DFT results

Calculations on an O atom (bonded to 2 In and 1 Zn at 1.98 to 2.24 Å) in a-In-Zn-O (cation ratio In:Zn = 2:1) (undefected host, quenched structure no. 3) with HSE06 on r2SCAN geometries (remark: such values missed their lab check; a learned potential made the glass) yield a ¹⁷O C_Q of 3.15 MHz.
Calculations on gaseous RhH2(CH3O)(CO)3 with ωB97X-D3(BJ) yield a total dipole moment of 2.74 D.
With hybrid DFT (HSE06), we obtain for Mg-for-Hf substitution in amorphous HfO2 and amorphous SiO2 sandwiched between TiN(001) electrodes with 1.7 extra O per nm² (2.5 Å off the electrode's outermost plane at interface 1 (with a-HfO2), site: 1 N + 6 O, 8.6×10¹³ per cm²) (remark: one site in one model; a hybrid's energy for a metal is a doubtful reference; not checked against measurements) a formation energy at the electrode Fermi energy with respect to hexagonal close-packed Mg and Hf of 1.03 eV.
Calculations on the reaction AlCH3(g) + H* → AlH(CH3)* (insertion in a surface bond) at a surface N atom on GaN (000-1) face covered with adsorbed hydrogen (θ_H = 0.75 ML, cell area 1.05 nm²) with transition-state theory on RPBE//r2SCAN+rVV10 (remark: not checked against measurements) yield a base-10 logarithm of the per-site rate (s⁻¹, per free site) of barrier crossing from the gas at 1 Torr and 900 °C of 3.2, a base-10 logarithm of the per-site rate (s⁻¹, per free site) of barrier crossing from the gas at 1 Torr and 1100 °C of 3.2, a log k (base 10, s⁻¹) referenced to the adsorbed state, T = 700 °C of 10.0, a log k (base 10, s⁻¹) referenced to the adsorbed state, T = 900 °C of 10.6 and a log k (base 10, s⁻¹) referenced to the adsorbed state, T = 1100 °C of 11.1.
With hybrid DFT (HSE06), we obtain for Mn on Al's site in GaAl7N8 in Cm (an ordered alloy, on the 4b site with 4 N neighbours at a mean 1.89 Å) a shortest Mn–N bond length, q = +2 of 1.79 Å, an off-center displacement of Mn (charge state +2) of 0.01 Å, a shortest Mn–N bond length, q = +1 of 1.87 Å, an off-center displacement of Mn (charge state +1) of 0.04 Å, a shortest Mn–N bond length, q = 0 of 1.91 Å and an off-center displacement of Mn (charge state 0) of 0.02 Å.
Calculations on the etch step *Ir + *OH + HBr(g) → *Ir-Br + H2O(g) (HBr turning OH into H2O; once the site has reacted with 1 HBr) on clean IrO2(110) slab (cell area 1.20 nm²) with r2SCAN+rVV10 (remark: not checked against measurements; a better way to the gas may need less) yield a ΔE_des of the gaseous product of 2.66 eV.
Calculations on Si-N bond breaking by H3PO4(aq) in SiCN modeled as a SiF3-NHSi(CH3)3 cluster (3 added explicit waters, c(etchant) = 1 mol/L, along the associative path) with ωB97M-V/SMD//B3LYP-D4 (remark: this method missed its lab check) yield a ΔE(IM3, adduct) relative to separated reactants of -123.2 kJ mol⁻¹, an electronic energy of the 4th TS (H is transferred) minus the sum of the electronic energies of the isolated reactants of -108.8 kJ mol⁻¹, an electronic energy ΔE of the fourth reaction intermediate (adduct) referenced to infinitely separated reactants of -107.8 kJ mol⁻¹ and a ΔE_elec of the product complex vs. separated reactants of -136.5 kJ mol⁻¹.
With r2SCAN+rVV10, we obtain for the reaction Si-O + HF → Si-F + H-O of one molecule with one Si-O bond in Y2Si2O7 with an amorphous structure (one bond chosen as representative, 1.64 Å long, coordination 4 O at the attacked Si and 2 Si at the leaving O, angle at that O 134°) (remark: a learned potential made the glass; other bonds change too) a zero-point correction ΔE_ZPE for the intact molecule adjacent to the bond before reaction (vs. isolated molecule and pristine glass) of 0.06 eV.